Computed values

Q: What does r2SCAN+rVV10 give for an atomically thin sheet of HfS4Se2Sn2 [C2/m, monoclinic] (3-layer-thick film)?
A: The ionisation energy is 6.35 eV.

Task: estimate the HISS result for the (11-20) facet of AsIRa2 [R-3m, rhombohedral] (slab thickness = 4.9 Å).
Answer: ionisation energy 3.42 eV

Q: What does PBEsol give for a slab cut parallel to the (11-20) plane of In4P3Sb (~11 Å thick ({110} of the parent cubic lattice))?
A: The ionisation energy is 4.87 eV.

Task: estimate the HSE06+D3 result for a sheet of LiTlCl4 [C2/m] (1 layer).
Answer: ionisation energy 8.95 eV

Task: estimate the SCAN+rVV10 result for the (010) surface of CdHgZnSe3 [Cm] (8.4 Å film).
Answer: ionisation energy 5.81 eV

Task: estimate the r2SCAN+D4 result for the (0 0 1) facet of I4In2Sr [C2/m, monoclinic] (slab thickness = 16.4 Å).
Answer: ionisation energy 5.52 eV

Task: estimate the BLYP result for the (001) surface of LaBiO4 [C2/c] (6.2 Å film).
Answer: ionisation energy 5.38 eV

Q: What does LDA give for the (11-20) surface of Cd2Hg2SSe3 [P3m1] (4.3 Å film)?
A: The ionisation energy is 6.00 eV.

Task: estimate the LDA result for the (11-20) facet of Ag2CaS2 [P-3m1, trigonal] (slab thickness = 6.2 Å).
Answer: ionisation energy 5.07 eV

Task: estimate the HSE06 result for the (100) surface of MgSe2 [C2/m] (9.2 Å film).
Answer: ionisation energy 5.73 eV

Q: What does TM give for a slab cut parallel to the (11-20) plane of AsCuSr (slab thickness of about 8 Å, indexed in the ordered cell, As atoms nearest the surface replaced with P)?
A: The ionisation energy is 3.12 eV.

Task: estimate the SCAN+rVV10 result for the (1 0 0) facet of CCsNSe [Pnma, orthorhombic] (slab thickness = 12.1 Å).
Answer: ionisation energy 5.56 eV